Calculated properties

Within LAK with a full core hole on r²SCAN geometries, an O atom (neighbours Ga at 1.74 Å (which has 3 O), Zn at 1.95 Å (4 O), Zn at 2.00 Å (4 O); 3.03 Å from the defect) at an O vacancy (charge +2; the missing O was bonded to 1 In, 1 Ga and 1 Zn; nearest metals Zn at 2.2 Å, Ga at 2.5 Å, In at 2.7 Å, Ga at 3.2 Å and In at 3.4 Å) in InGaZnO4 quenched into the amorphous state at 3 K ps⁻¹ (convolved with a 1 eV broadening function, energies calibrated on the observed peak of ZnO) (remark: such values missed their lab check; a learned potential made the glass) is found to have an oxygen K-edge XAS onset (0.25 Mb cross-section threshold) of 530.90 eV, an O K-edge XAS centroid (528–548 eV) of 538.62 eV, an oxygen K-edge absorption peak energy (1st of 4 peaks) of 532.6 eV, an absorption peak position E_peak at the O K edge (peak 2 of 4) of 534.8 eV, an E_peak (O K-edge absorption, peak 3 of 4) of 536.8 eV and an O K-edge XAS peak position (4th of 4 peaks) of 543.2 eV.